Simulation summary

[r2SCAN meta-GGA] amorphous InGaZnO_x (In/Ga/Zn molar ratio 2/2/1), 12 non-hydroxyl O atoms (those within 4 Å of the defect) at interstitial H (charge +1; as a hydroxyl; nearest metals In at 2.3 Å, In at 2.6 Å, In at 2.7 Å, In at 2.7 Å and Ga at 3.0 Å) (remark: not checked against measurements; a learned potential made the glass; includes a lasting rearrangement of the glass; without the cell's charged background, about 0.2 eV higher per unit of positive charge): site-averaged initial-state O 1s CLBE shift relative to the same sites without the defect = 0.02 eV
[optB88-vdW//r²SCAN+rVV10] bare Mo(110) surface, inhibitor layer of butanal (bound by butanal → C4H7O* + ½ H2), 1.54 nm² periodic slab model (remark: r2SCAN+rVV10 missed its lab check on layers' densities and losses): differential reaction energy per molecule between coverages of 0 and 0.7 nm⁻² = -2.13 eV, differential reaction energy per molecule between coverages of 0.7 and 1.3 nm⁻² = -2.15 eV, differential reaction energy per molecule between coverages of 1.3 and 2 nm⁻² = -2.14 eV, differential reaction energy per molecule between coverages of 2 and 2.6 nm⁻² = -2.20 eV, differential reaction energy per molecule between coverages of 2.6 and 3.9 nm⁻² = -1.38 eV, differential reaction energy per molecule between coverages of 3.9 and 4.6 nm⁻² = -0.92 eV
[r2SCAN meta-GGA] Σ21 (111) twist grain boundary in fcc Ag: nearest-neighbor Ag-Ag distance = 2.70 Å
[r2SCAN meta-GGA] In-Ga-O in the amorphous phase (In:Ga at. ratio 1:1), O vacancy (charge +1; the missing O was bonded to 3 In; nearest metals In at 2.0 Å, In at 2.1 Å, In at 2.5 Å, Ga at 3.4 Å and In at 3.4 Å) (remark: not checked against measurements; a learned potential made the glass; this form is never the stable one in HSE06): standard deviation of the complete electron paramagnetic resonance line shape from hyperfine coupling to indium, gallium and hydrogen nuclei = 410.1 mT, square root of the second central moment of the full EPR spectrum due to In, Ga and H hyperfine interactions without the nucleus contributing most = 53.6 mT, participation ratio (PR) of the spin density as a fraction of a roughly 180-atom cell = 0.038
[rev-vdW-DF2//r²SCAN+rVV10] TaCl5 on clean β-Ga2O3(010), coverage 0.73 × 10¹⁴ cm⁻², molecular state (remark: not checked against measurements; partly dissociated, with a bond stretched by over 18%; the surface is metastable, as it has a lower form; at best metastable, as a reacted form is lower in r2SCAN+rVV10): electronic adsorption energy ΔE_ads, exothermic negative = -3.20 eV
[PBEsol (partly with r²SCAN force constants) + T-matrix and Boltzmann transport] 4H-SiC, Zr(C) defect, 4H, C(k) site, q = +1, 1 unpaired electron, off-center Zr, phonon-carrier scattering neglected, directionally averaged (remark: the same calculation in r2SCAN missed its lab check on dopants that give free carriers; the defect's scattering is probably a little low; leaves out scattering by the defect's spin or reorientation; rough, as it's largely extrapolated to long waves; from a small supercell, whose images affect the defect strongly): κ_L at 300 K with 1 × 10²¹ defects/cm³ = 45.2 W/mK
[r2SCAN meta-GGA] amorphous InGaZnO_x (In/Ga/Zn molar ratio 1/1/2), Zn atom (bonded to 5 O at 1.99 to 2.18 Å), quenched structure 3, no defects (remark: such values missed their lab check; a learned potential made the glass): nuclear quadrupole coupling constant C_Q of ⁶⁷Zn = 22.8 MHz, asymmetry parameter of the nuclear quadrupole interaction = 0.05
[ωB97X-D3(BJ)] reactant adduct in the vapor-phase ligand-exchange step RhCl3 + BH3 → RhHCl2 + BH2Cl, multiplicity: singlet: r_Rh–B (extra reactant–reactant bond) = 2.05 Å, MBO of the extra Rh–B bond between the two reactants = 0.72, net Hirshfeld charge on the first reactant moiety = 0.01 e
[HSE06 hybrid DFT] molecular O2 at an interstitial site in a-In-Ga-O (In:Ga atomic ratio 2:1), averaged over void-adjacent sites (remark: a learned potential made the glass; not checked against measurements, and a related check on crystals missed): effective correlation energy U_eff = 0.41 eV
[RPBE on r²SCAN geometries] initially bare Cu(111), after adding 9.1 Cl per nm², one impact of a neutral 50 eV Ar atom, incident along the normal, aimed at a point 0.1 Å from the middle of the widest gap between the top atoms, on a line that passes 0.09 Å from Cu 0.5 Å below the top and 1.39 Å from Cu 2.5 Å below the top, slab at 0 K (remark: not checked against measurements; the pseudopotentials make the closest collision's repulsion too high; collision chains can meet their periodic images in this cell; one trajectory, not a mean): post-impact energy of the relaxed slab and all species leaving it, kinetic energy excluded, with respect to the original slab and the isolated projectile = 4.38 eV
[harmonic transition-state theory on RPBE//rev-vdW-DF2] reaction CH3CNC* → CH3C* + CN* on Ni-terminated δ-Ni2Si(100) (axes b < a < c): log₁₀ of the forward rate constant k_f (s⁻¹) at 200 °C = 5.6, log₁₀ of the forward rate constant k_f (s⁻¹) at 300 °C = 7.0, log₁₀ of the forward rate constant k_f (s⁻¹) at 400 °C = 7.9, log10 of the reverse rate constant in s⁻¹ at 300 °C, per site at unit coverages = 3.0
[rev-vdW-DF2] acac ligand fragmentation (acac* → CH3C(O)CHC(CH2)O* + H*) on Ni(111), acac: acetylacetonate (remark: not checked against measurements): reaction energy with each species adsorbed separately = -0.05 eV